First-principles data

HfZrO4 (space group Pc), vacancy of Hf, polar orthorhombic phase, Hf and Zr in alternate (001) planes, charge -1, spin 1/2, about C1 symmetry, nucleus: Zr with 7 O at 2.07 to 2.42 Å, 3.26 Å from the atom with the most spin
functional: DD-PBE0 on HSE06 geometries
remark: the state is in doubt
e²qQ/h (⁹¹Zr): -56.0 MHz
local spin population from Voronoi analysis: -0.003 electrons

amorphous In-Ga-Zn oxide (In:Ga:Zn = 5:1:3), O atom (of a hydroxyl; neighbours Zn at 2.01 Å (which has 4 O), In at 2.17 Å (5 O), In at 2.30 Å (6 O); H at 1.002 Å; 1.0 Å from the defect) at interstitial H (charge +1; as a hydroxyl; nearest metals Zn at 2.2 Å, Ga at 2.5 Å, In at 2.7 Å, In at 2.7 Å and In at 2.7 Å)
functional: r2SCAN with half a core hole
remark: such values missed their lab check; a learned potential made the glass; the structure isn't a minimum in HSE06
chemical shift of the O K absorption edge onset vs. the same atom with the defect absent: 2.26 eV
O K-edge absorption centroid shift relative to the same atom without the defect: 1.33 eV

a-InGaZnO4 (cooling rate 3 K/ps), O atom (bonded to 3 In and 1 Ga; 3.61 Å from the defect) at interstitial H (charge -1; as a hydroxyl; nearest metals Zn at 2.5 Å, Zn at 2.6 Å, Ga at 2.7 Å, Zn at 2.8 Å and Ga at 3.2 Å)
functional: HSE06 on r2SCAN geometries
remark: such values missed their lab check; a learned potential made the glass; metals trap two of the electrons, and in HSE06 such forms are almost never as stable as charge +1; includes a lasting rearrangement of the glass
¹⁷O quadrupolar coupling constant C_Q: -2.30 MHz

Mo(110), with half a layer of O in threefold hollows (2×1), O atom (bonded to C, and to 2 Mo of the surface; O-C 1.19 Å, O-surface Mo 2.36 to 2.58 Å) of intact adsorbed W(CO)6, coverage 0.89 per nm²
functional: r2SCAN+rVV10
remark: at best metastable, as a reacted form is lower
z − z(top heavy atom of the adsorbate-free surface): 1.0 angstrom

Au substituted at the Ta position in non-crystalline Ta36Si14N50, unweighted average over sites
functional: DFT (r2SCAN)
remark: a learned potential made the glass
q_Bader(Au): 0.14 e
atoms-in-molecules (AIM) volume of Au: 17.2 Å3
Au magmom: 0.0 μB
d_min(Au–X), X = any neighbouring atom: 2.11 angstrom

SiClF* → SiCl* + F* on the (111) surface of CoSi2
functional: non-spin-polarized r2SCAN+rVV10//rev-vdW-DF2
remark: the same calculation in rev-vdW-DF2 missed its lab check; these minima needn't be the lowest
forward barrier height from the neighboring reactant-side minimum to the saddle point: 1.011 eV
transition-state energy relative to the local minimum just after it on the reaction path: 0.228 eV

w-Al0.75Sc0.25N:La with La at 16.7% of cation sites, (0001) film, -1% biaxial strain, one Al28Sc12La8N48 SQS
functional: DFT (r2SCAN)
remark: not checked against measurements
lattice constant a: 3.336 angstrom
lattice constant c: 5.274 angstrom

nitrogen-doped 2H-MoS2 (P63/mmc) at a doping concentration of 2.3×10²¹ cm⁻³ (6.25% of S sites), layered bulk crystal, periodic neutral dopants, pristine r2SCAN+rVV10 cell, no SOC
functional: HSE06 on r2SCAN+rVV10 geometries
remark: not checked against measurements
computed undoped host band gap: 1.489 eV

the second intermediate in the aqueous cleavage of the Si-Si bond of SiH(OSiH3)2-SiH3 (a cluster model of silicon's native oxide) by water, 3 further explicit waters, in pure water, associative path; at this point: with the bond broken and a new group on the center
functional: ωB97M-V/SMD//B3LYP-D4
q_IAO(central Si): 1.68 e
charge of the departing Si atom in the intrinsic atomic orbital basis: -0.22 e

gaseous NiO, name: nickel monoxide
functional: B2GP-PLYP-D3(BJ)//ωB97X-D3(BJ)
remark: not checked against measurements; the double hybrid and the other functionals disagree; spin-contaminated
vertical ionization potential: 8.37 eV

fragmentation of BBr into boron and bromine atoms in the vapor phase
functional: r2SCAN-D4//ωB97X-D3(BJ)
remark: not checked against measurements
dissociation energy at 0 K: 4.44 eV

the gas-phase oxidative addition Ir(Me-amd)(CO) + SiH4 → IrH(Me-amd)(SiH3)(CO), Me-amd: N,N'-dimethylacetamidinate
functional: ωB97X-D3(BJ)
q_Hirshfeld(Ir) in the product: 0.10 e

fluorine-terminated silicon (110) with one Si-F bond per top-layer atom, etch step (*Si)SiF3 + *Si-F → *Si-*Si + SiF4(g) (SiF4 leaving, with a neighbour's F; once the site has reacted with 2 F2), computational cell spanning 1.25 nm² in the surface plane
functional: HSE06-D3(BJ)//r2SCAN+rVV10 with a ωB97M-V cluster correction
remark: r2SCAN+rVV10 missed its lab check on desorption; may include the relief of strain in an etched pit
reaction energy to separated products: -0.75 eV
E_des of the gaseous product: 0.30 eV

(100)-oriented freestanding β-Ga2O3 (C2/m) film 6 cation layers thick, 2×1 slab supercell, top and bottom each binding 1 NH3 per 35 Å² cell, (hkl) in the 12.2 × 3.0 × 5.8 Å setting
functional: one-shot HSE06 on r2SCAN+rVV10 orbitals and geometries
remark: not checked against measurements; sensitive to the arrangement of H
ionisation energy change ΔIE from the bare film (bulk band-edge reference, two-face average): -2.64 eV

a single Ta adatom at an A step (with a square microfacet) of Ru(0001)
functional: transition-state theory on r2SCAN+rVV10 with PBEsol's prefactor
remark: this method missed its lab check on barriers; the slab's magnetism may be an artefact
per-path rate constant for hopping along the foot of the step at 25 °C: 0.00014 s⁻¹
per-path rate constant for hopping along the foot of the step at 100 °C: 0.27 s⁻¹
per-path rate constant for hopping along the foot of the step at 250 °C: 1500 s⁻¹
per-path rate constant for hopping along the foot of the step at 400 °C: 180000 s⁻¹

amorphous TiO2 network, reaction Ti-O + H2O → Ti-OH + H-O of one molecule with one Ti-O bond, single typical site: bond length 1.77 Å, Ti under attack with 6 O neighbors, departing O with 2 Ti neighbors and a bond angle of 155°
functional: rev-vdW-DF2 on r2SCAN+rVV10 geometries
remark: the same calculation in r2SCAN+rVV10 missed its lab check on reaction energies; a learned potential made the glass; other bonds change too; the search is unsure in glasses with a metal; the attacked bond doesn't fully break
reaction energy ΔE referenced to the isolated molecule and the bare glass, negative if favorable: 0.64 eV

gaseous Rh(CH2CHCH2)(CO)2, 10 Pa in a N2 background of 100 Pa
functional: unimolecular rate theory on r2SCAN-D4//PBE0-D3(BJ)
remark: the same calculation in ωB97M-V missed its lab check on main-group rates
log10 of an upper bound on the summed rates of all one-step unimolecular decomposition channels in s⁻¹ at 100 °C: -11.6
log10 of an upper bound on the summed rates of all one-step unimolecular decomposition channels in s⁻¹ at 200 °C: -5.3
log10 of an upper bound on the summed rates of all one-step unimolecular decomposition channels in s⁻¹ at 300 °C: -1.3
log10 of an upper bound on the summed rates of all one-step unimolecular decomposition channels in s⁻¹ at 400 °C: 1.5
lower bound on decomposition temperature T_dec, defined by a total one-step unimolecular rate of 0.01 s⁻¹: 280 °C

α-cristobalite SiO2(101) slab terminated by 4.9 single Si–OH groups per nm² of surface, etch step (*O)3Ge(OH) + HCl(g) → (*O)3GeCl + H2O(g) (HCl replacing OH; Ge in place of the reacting Si atom), computational cell spanning 1.63 nm² in the surface plane
functional: transition-state theory on HSE06-D3(BJ)//r2SCAN+rVV10 with a ωB97M-V cluster correction
remark: r2SCAN+rVV10 missed its lab check on barriers
log10 of the reaction rate per free site in s⁻¹ from the gas phase at 1 Torr and 25 °C: -3.3
log10 of the reaction rate per free site in s⁻¹ from the gas phase at 1 Torr and 250 °C: -1.0
log10 of the reaction rate per free site in s⁻¹ from the gas phase at 1 Torr and 600 °C: 0.2
log10(k/s⁻¹) for barrier crossing from the adsorbed state at 25 °C: 1.7
log10(k/s⁻¹) for barrier crossing from the adsorbed state at 250 °C: 6.1
log10(k/s⁻¹) for barrier crossing from the adsorbed state at 600 °C: 8.5

the reaction CHNH2* → CHNH* + H* on N/Ti-terminated TiN(100)
functional: r2SCAN+rVV10//rev-vdW-DF2
remark: not checked against measurements
reaction energy E_rxn, non-interacting separate adsorbates: 0.10 eV

C (space group #227), Si(i), neutral charge state, spin magnetic moment 2 μB
functional: HSE06 (partly with r2SCAN force constants) + T-matrix
remark: not checked against measurements; leaves out scattering by the defect's spin or reorientation; from a small supercell, whose images affect the defect strongly
resonant frequency of phonon–defect scattering: 8.2 THz

reaction Ti(N(CH3)2)Cl* → Ti(N(CH3)2)* + Cl* on Si-terminated C54-TiSi2(111)
functional: optB88-vdW//rev-vdW-DF2
remark: the same calculation in rev-vdW-DF2 missed its lab check
activation energy (Ea) relative to the adsorbed reactant state: 0.80 eV

BHOH adsorbed on W(110)
functional: rev-vdW-DF2
d_min(B–W), adsorbate B to surface W: 2.21 angstrom
d_min(H–W), adsorbate H to surface W: 1.84 angstrom
intramolecular B–H bond length of the adsorbed species: 1.35 angstrom
intramolecular B–O bond length of the adsorbed species: 1.37 angstrom
intramolecular O–H bond length of the adsorbed species: 0.97 angstrom

the reaction CH2CH* → CH2* + CH* on Si-terminated NbSi2(10-12)
functional: harmonic transition-state theory on rev-vdW-DF2
remark: this method missed its lab check on barriers; the barrier may be far too high, as the path may not begin at the reactant's lowest pose
log10 of the forward rate coefficient in s⁻¹ at 200 °C: 5.4
log10 of the forward rate coefficient in s⁻¹ at 300 °C: 6.7
log10 of the forward rate coefficient in s⁻¹ at 400 °C: 7.7
lg(k_rev/s⁻¹) at 300 °C, site-normalised, unit coverages: 3.7

gaseous InMe(SiMe3), name: methyl(trimethylsilyl)indium
functional: CCSD(T)//ωB97X-D3(BJ)
remark: not checked against measurements
vertical ionization potential: 6.25 eV
AIE: 5.41 eV
electron affinity at the fixed neutral geometry: 0.81 eV
EA_ad: 1.41 eV
anion vertical detachment energy: 1.74 eV

Li9Al4 (space group C2/m), r2SCAN structure, axes b < c < a
functional: LAK
ρ×λ figure of merit (constant mean free path, from the isotropic average of the conductivity tensor): 21.6 ×10⁻¹⁶ Ω m²

Si–H bond scission by HF(aq) in the Si(SiH3)(SnH3)(OH)–H cluster model of SiGeSn, plus 3 explicit H2O, etchant conc. 1 M, proceeding associatively
functional: r2SCAN-D4/SMD//B3LYP-D4
remark: this method missed its lab check
Gibbs free energy barrier at 25 °C (largest rise from the reactants or any preceding minimum): 52.3 kJ/mol
log10 of the Eyring rate constant per bond (s⁻¹) at 25 °C and 1 M etchant: 3.6

a-InGaZnO (In:Ga:Zn = 1:3:6), non-defective
functional: DFT (r2SCAN)
remark: such values missed their lab check; a learned potential made the glass
¹⁷O C_Q magnitude averaged over sites and over 4 quenched models: 3.54 MHz
average magnitude of the ¹⁷O quadrupole coupling constant C_Q, lowest of 4 melt-quenched structures: 3.25 MHz
¹⁷O NMR quadrupolar coupling C_Q (mean absolute value, maximum over 4 melt-quench models): 3.78 MHz
scatter (1σ) of the mean size of the quadrupole coupling C_Q of ¹⁷O (over 4 quenched samples): 0.23 MHz
mean size of the quadrupole coupling C_Q of ⁶⁷Zn (mean over 4 quenched samples): 22.9 MHz
mean size of the quadrupole coupling C_Q of ⁶⁷Zn (lowest of 4 quenched samples): 21.7 MHz

ReAl6 (space group #63), Re_Al-V_Al pair
functional: DFT-PBEsol
remark: not checked against measurements
binding energy (positive means attraction) for Al vacancy and Re on Al's site: 0.00 eV

6-atom Mo cluster on hydroxylated monoclinic HfO2(-111), with 2.3 terminal OH and 2.3 bridging OH per nm², putative global minimum, unreacted with the surface
functional: rev-vdW-DF2
remark: the same calculation in r2SCAN+rVV10 missed its lab check; rests on an intact structure that is metastable against reacting with the surface
−E_form per atom of the adsorbed cluster, relative to isolated adatoms (positive = stable): 2.63 eV
dissociation energy for loss of one atom as an isolated adatom: 3.78 eV
energy per metal atom referenced to the bulk phase of the metal: 2.32 eV
E_bind per atom, free-atom reference (positive = stable): 4.44 eV
reaction energy for dissociation into adsorbed fragments of 4 and 2 atoms: 3.54 eV
reaction energy for dissociation into adsorbed fragments of 3 and 3 atoms: 4.31 eV

Ru2LuSi2 (space group #139), at the r2SCAN equilibrium geometry
functional: LAK
Fermi velocity averaged over the Fermi surface: 5.85 ×10⁵ m/s

amorphous Na2Si2O5, reaction Si-O + H2O → Si-OH + H-O of one molecule with one Si-O bond, at one 1.57 Å bond picked for a low transition state, with the attacked Si bonded to 4 O, and the leaving O to 1 Si and 3 Na at angles of 92°, 100° and 147° to the bond
functional: rev-vdW-DF2 on r2SCAN+rVV10 geometries
remark: the same calculation in r2SCAN+rVV10 missed its lab check on reaction energies; a learned potential made the glass; other bonds change too; the search is unsure in glasses with a metal; the attacked bond doesn't fully break
reaction energy ΔE referenced to the isolated molecule and the bare glass, negative if favorable: -0.71 eV

protonolysis channel of the gas-phase WCl6 + (CH3)2NNH2 reaction leading to W(CH3N(CH3)NH)Cl5 + HCl
functional: transition-state theory with Eckart tunneling on r2SCAN-D4//ωB97X-D3(BJ)
remark: the same calculation in ωB97M-V missed its lab check on rates
log10(k∞/cm³ molecule⁻¹ s⁻¹) at 100 °C: -26.0
log10(k∞/cm³ molecule⁻¹ s⁻¹) at 200 °C: -23.8
log10(k∞/cm³ molecule⁻¹ s⁻¹) at 300 °C: -22.3
log10(k∞/cm³ molecule⁻¹ s⁻¹) at 400 °C: -21.3